r2SCAN+U gives Ba4Mn4MoO3(PO4)(P2O7)3 (P1) a bulk modulus of 59 GPa.
r2SCAN with independent particles and HSE06's gap, at long wavelengths gives KTl3Cr2V2Cl10F2 (P1) (gap: HSE06, wavelength: 589, thickness: 500) a long-wave refractive index by independent particles of 1.83 and a long-wave birefringence by independent particles of 0.067.
As measured, TiSi2 (Cmcm) has a density of 3.9 g/cm³ (C49). HSEsol predicts that C49 titanium disilicide has a density of 4.20 g/cm³ and an energy above competing phases of -67 meV/atom.
r²SCAN predicts that Li5Mn3N3 (P-62m) has a volume of 11.7 Å³/atom.
r2SCAN+U gives CuMg4O5 (C2) a magnetic moment of 0.00 μB/atom.
PBEsol, at the ground state's structure gives Ba4Lu2ScHO7I2 (I4mm) an estimated depth of Ce³⁺'s 5d level below the conduction band of 0.74 eV.
r²SCAN gives BeB12H10 (C2/c) a density of 1.18 g/cm³, an energy above competing phases of -11 meV/atom and a cohesive energy of 4.62 eV/atom.
GGA-PBEsol gives Ca3Al2Ge3O12 (Ia-3d) a bulk modulus of 147 GPa.